Task: estimate the HSE12s result for the (001) surface plane of BaSr2Pd [Cmcm, orthorhombic] (5.2 Å thick film).
Answer: electronic DOS in a window of about ±0.2 eV centered on the Fermi energy 0.765 states/eV per atom

Q: What does r2SCAN meta-GGA give for the (110) surface plane of L21 TiFe2Al (6.1 Å thick film) (remark: doubtful: the cells may be in different spin or electronic states, so their differences needn't come from the stated change)?
A: The electronic DOS in a window of about ±0.2 eV centered on the Fermi energy is 0.803 states/eV per atom and the spin polarization near the Fermi level is -38.99 %.

Task: estimate the DFT-LDA result for the (010) surface plane of In2Au2Sn [P2_1/m, monoclinic] (7.1 Å thick film).
Answer: electronic DOS in a window of about ±0.2 eV centered on the Fermi energy 0.520 states/eV per atom

Q: What does HSE06 hybrid DFT give for PdNiSn4 [P4/mmm, tetragonal]?
A: The electronic DOS in a window of about ±0.2 eV centered on the Fermi energy is 0.338 states/eV per atom.

Task: estimate the r2SCAN meta-GGA result for the (110) surface of MgLa2Y [P4mm] (10.4 Å film).
Answer: electronic DOS in a window of about ±0.2 eV centered on the Fermi energy 1.331 states/eV per atom

Q: What does DFT-LDA give for ScZr2In3 [Cmmm, orthorhombic]?
A: The electronic DOS in a window of about ±0.2 eV centered on the Fermi energy is 0.812 states/eV per atom.

Task: estimate the HSEsol result for the (100) surface plane of YCo2Ga2 [I4/mmm, tetragonal] (6.0 Å thick film).
Answer: electronic DOS in a window of about ±0.2 eV centered on the Fermi energy 0.650 states/eV per atom

Task: estimate the rMS-RPBEl result for Ta2Mo [I4/mmm, tetragonal].
Answer: electronic DOS in a window of about ±0.2 eV centered on the Fermi energy 0.945 states/eV per atom and ⟨vF⟩ 4.867 10⁵ m/s

Task: estimate the HISS result for the (110) surface plane of Y5PdCu4 [P4/mmm, tetragonal] (9.7 Å thick film).
Answer: electronic DOS in a window of about ±0.2 eV centered on the Fermi energy 0.647 states/eV per atom

Task: estimate the BEEF-vdW result for a (010) slab of Y2ScRh3 (~14 Å thick ({110} of the parent cubic lattice), outermost Rh replaced by Pt) (remark: doubtful).
Answer: electronic DOS in a window of about ±0.2 eV centered on the Fermi energy 0.467 states/eV per atom

Q: What does DFT (PBEsol) give for the (001) surface plane of BaMgAg [Pnma, orthorhombic] (17.9 Å thick film) (remark: doubtful)?
A: The electronic DOS in a window of about ±0.2 eV centered on the Fermi energy is 0.756 states/eV per atom.

Q: What does r²SCAN+SOC give for Ta8Pt [I4/mmm, tetragonal]?
A: The electronic DOS in a window of about ±0.2 eV centered on the Fermi energy is 0.702 states/eV per atom.

Q: What does DFT (PBEsol) give for the (010) surface of Y3GaSi3 [Imm2] (10.4 Å film)?
A: The electronic DOS in a window of about ±0.2 eV centered on the Fermi energy is 0.608 states/eV per atom.

Task: estimate the HISS+SOC result for PtCu2Al2 [P3m1, trigonal].
Answer: electronic DOS in a window of about ±0.2 eV centered on the Fermi energy 0.260 states/eV per atom

Q: What does r2SCAN meta-GGA give for the (100) surface plane of ordered Ba0.5Ca0.5 [P4/nmm, tetragonal] (9.3 Å thick film)?
A: The electronic DOS in a window of about ±0.2 eV centered on the Fermi energy is 1.342 states/eV per atom.

Task: estimate the HSE06 hybrid DFT result for Co2PdNi6 [C2/m].
Answer: electronic DOS in a window of about ±0.2 eV centered on the Fermi energy 0.338 states/eV per atom, spin polarization near the Fermi level -40.05 % and highest spin moment of any atom 2.151 μ_B

Q: What does HISS give for the (001) surface plane of Ag2Te2Se [C2/m, monoclinic] (17.1 Å thick film)?
A: The electronic DOS in a window of about ±0.2 eV centered on the Fermi energy is 0.557 states/eV per atom.

Q: What does r2SCAN meta-GGA give for the (11-20) surface plane of Y4RuCu2Zn [R-3m, rhombohedral] (9.7 Å thick film)?
A: The electronic DOS in a window of about ±0.2 eV centered on the Fermi energy is 0.761 states/eV per atom.

Task: estimate the HSE06 hybrid DFT result for a (10-11) slab of RhPt (~9 Å thick ({533} of the parent cubic lattice), outermost Pt replaced by Ni).
Answer: electronic DOS in a window of about ±0.2 eV centered on the Fermi energy 0.561 states/eV per atom, spin polarization near the Fermi level -46.93 % and highest spin moment of any atom 1.539 μ_B

Q: What does HSE06 hybrid DFT give for the (10-10) surface plane of HfPdAs [P-62m, hexagonal] (11.5 Å thick film)?
A: The electronic DOS in a window of about ±0.2 eV centered on the Fermi energy is 0.415 states/eV per atom.

Q: What does r2SCAN meta-GGA give for the (001) surface plane of FeB-type HfSi (7.8 Å thick film)?
A: The electronic DOS in a window of about ±0.2 eV centered on the Fermi energy is 0.707 states/eV per atom.

Q: What does r²SCAN+rVV10 give for the (10-10) surface plane of LaScNi2Ga2 [P-3m1, trigonal] (14.7 Å thick film) (remark: doubtful: the cells may differ in a second way, such as a distortion that only some of them made, so their differences needn't come from the stated change)?
A: The electronic DOS in a window of about ±0.2 eV centered on the Fermi energy is 0.689 states/eV per atom.

Task: estimate the HSE06 hybrid DFT result for the (110) surface plane of Ti4IrAu [P4/mmm, tetragonal] (6.4 Å thick film).
Answer: electronic DOS in a window of about ±0.2 eV centered on the Fermi energy 0.648 states/eV per atom

Q: What does N12 give for a (100) film of MgRuGa (about 10 Å thick (on the ordered crystal's own axes), with Al for the outermost Ga)?
A: The electronic DOS in a window of about ±0.2 eV centered on the Fermi energy is 0.579 states/eV per atom.

Q: What does r²SCAN+SOC give for Cu2GeTe3 [Imm2]?
A: The electronic DOS in a window of about ±0.2 eV centered on the Fermi energy is 0.144 states/eV per atom.

Q: What does DFT (PBEsol) give for Mg2NiCu [Fm-3m, cubic]?
A: The electronic DOS in a window of about ±0.2 eV centered on the Fermi energy is 0.420 states/eV per atom, the ⟨vF⟩ is 7.894 10⁵ m/s, the polycrystalline shear modulus in the Voigt-Reuss-Hill approximation is 38.20 GPa, the E_Hill is 99.96 GPa, the C11 is 106.4 GPa and the C12 is 77.27 GPa.

Q: What does DFT (PBEsol) give for the (110) surface plane of ZrRhCuIn [F-43m, cubic] (9.1 Å thick film)?
A: The electronic DOS in a window of about ±0.2 eV centered on the Fermi energy is 0.708 states/eV per atom.

Task: estimate the MS-PBEl result for BaCa2Mg [P4/mmm, tetragonal].
Answer: electronic DOS in a window of about ±0.2 eV centered on the Fermi energy 1.225 states/eV per atom and ⟨vF⟩ 2.773 10⁵ m/s

Q: What does DFT (PBEsol) give for the (111) surface plane of Ti6CSb2 [Fm-3m, cubic] (19.1 Å thick film)?
A: The electronic DOS in a window of about ±0.2 eV centered on the Fermi energy is 1.057 states/eV per atom.

Q: What does r2SCAN meta-GGA give for CaY8 [I4/mmm, tetragonal]?
A: The electronic DOS in a window of about ±0.2 eV centered on the Fermi energy is 1.743 states/eV per atom.

Q: What does PBEsol+D3(BJ) give for Mg4In4Sn [I4/mmm, tetragonal]?
A: The electronic DOS in a window of about ±0.2 eV centered on the Fermi energy is 0.445 states/eV per atom.

Q: What does r2SCAN meta-GGA give for the (100) surface plane of Pt2Pd2Ni5 [C2/m, monoclinic] (5.2 Å thick film)?
A: The electronic DOS in a window of about ±0.2 eV centered on the Fermi energy is 1.220 states/eV per atom, the spin polarization near the Fermi level is -70.07 % and the highest spin moment of any atom is 0.998 μ_B.